Calculations on Sn incorporated on the In sublattice in Mg2Ag2In [P4/mbm] (1 in 6) with r2SCAN yield a unit-cell parameter a of 7.608 Å, a unit-cell parameter c of 3.420 Å, a ⟨dNN⟩ (dopant site, 14-fold coordination) of 3.242 Å and a relative change in volume per atom of 0.146 %.

Calculations on Fe3Pt [I4/mmm] with PBEsol yield a unit-cell parameter a of 3.659 Å, a unit-cell parameter c of 14.84 Å, a mass per unit volume of 12.12 g/cm3, a mean distance to the closest neighbouring atom of 2.586 Å and a shortest interatomic distance of 2.584 Å. Measurements on it find a = 5.73, c = 6.34 Å (tetragonal).

With rVV10, we obtain for Cd incorporated on the Ag sublattice in AgSe2O5 [P-1] (1 in 4) a unit-cell parameter a of 5.484 Å, a unit-cell parameter b of 6.931 Å, a unit-cell parameter c of 7.671 Å, a ⟨dNN⟩ (dopant site, 4-fold coordination) of 2.207 Å and a relative change in volume per atom of 0.261 %.

Calculations on Ti incorporated on the Hf sublattice in HfTaV2Ge2 [P4mm] (1 in 4) with r2SCAN yield a unit-cell parameter a of 3.614 Å, a unit-cell parameter c of 7.148 Å, a ⟨dNN⟩ (dopant site, 5-fold coordination) of 2.644 Å and a relative change in volume per atom of -1.076 %.

With r2SCAN, we obtain for Al incorporated on the Sn sublattice in TaSn2 [P3112] (1 in 18) a unit-cell parameter a of 5.341 Å, a unit-cell parameter c of 7.389 Å, a ⟨dNN⟩ (dopant site, 10-fold coordination) of 2.963 Å and a relative change in volume per atom of -1.284 %.

Calculations on Zn substituting for Ag in SrAg2GaGe [I4mm] (1 in 10) with r2SCAN yield a unit-cell parameter a of 4.503 Å, a unit-cell parameter c of 10.57 Å, a ⟨dNN⟩ (dopant site, 4-fold coordination) of 2.596 Å and a relative change in volume per atom of -0.654 %.

With r2SCAN, we obtain for CaIrSn [P31m] a unit-cell parameter a of 7.203 Å and a unit-cell parameter c of 4.284 Å.

Calculations on Au substituting for Pd (12-fold site) in Pd7SnP2 [Fmmm] (1 in 21) with r2SCAN yield a unit-cell parameter a of 5.692 Å, a unit-cell parameter b of 5.644 Å, a unit-cell parameter c of 19.48 Å, a ⟨dNN⟩ (dopant site, 12-fold coordination) of 2.881 Å and a relative change in volume per atom of 0.801 %.

Calculations on Hf incorporated on the Ti sublattice in K2CdTiO4 [I-4] (1 in 4) with r2SCAN yield a unit-cell parameter a of 5.924 Å, a ⟨dNN⟩ (dopant site, 4-fold coordination) of 1.947 Å and a relative change in volume per atom of 1.852 %.

Calculations on Ca incorporated on the K sublattice in a sheet of KOsOCl4 (1 in 4) with r2SCAN yield a unit-cell parameter a of 3.685 Å, a unit-cell parameter b of 7.040 Å, a thickness d from the bottommost to the topmost atom of 3.387 Å, a ⟨dNN⟩ (dopant site, 8-fold coordination) of 2.956 Å and a relative variation of the area per atom of -3.459 %.

Calculations on Ni substituting for Co in Ti2MnRh2CoAl2 [P-4m2] (1 in 4) with r2SCAN yield a unit-cell parameter a of 4.197 Å, a unit-cell parameter c of 5.970 Å, a ⟨dNN⟩ (dopant site, 8-fold coordination) of 2.598 Å and a relative change in volume per atom of 0.252 %.

Calculations on P incorporated on the N sublattice in CaBe2N2 [I4/mcm] (1 in 16) with r2SCAN yield a unit-cell parameter a of 5.631 Å, a unit-cell parameter c of 6.946 Å, a ⟨dNN⟩ (dopant site, 3-fold coordination) of 1.953 Å and a relative change in volume per atom of 5.099 %.

Calculations on CeAgPb [P63mc] with PBEsol yield a unit-cell parameter a of 4.849 Å and a unit-cell parameter c of 7.410 Å.

With HSE06, we obtain for As incorporated on the vanadium sublattice in scheelite-type scandium vanadate (1 in 8) a unit-cell parameter a of 4.832 Å, a unit-cell parameter c of 10.65 Å, a ⟨dNN⟩ (dopant site, 4-fold coordination) of 1.696 Å and a relative change in volume per atom of -0.136 %.

Calculations on Nb8W [I4/mmm] with r2SCAN yield a unit-cell parameter a of 9.873 Å, a unit-cell parameter c of 3.276 Å, a mass per unit volume of 9.643 g/cm3, a mean distance to the closest neighbouring atom of 2.822 Å and a shortest interatomic distance of 2.804 Å.

With HSE06+D3, we obtain for In4Ga2Te3Se3 [Cm] a unit-cell parameter a of 20.93 Å, a unit-cell parameter b of 4.082 Å, a unit-cell parameter c of 9.829 Å, a mass per unit volume of 5.403 g/cm3, a mean distance to the closest neighbouring atom of 2.630 Å and a lattice angle β of the conventional cell of 116.9 °.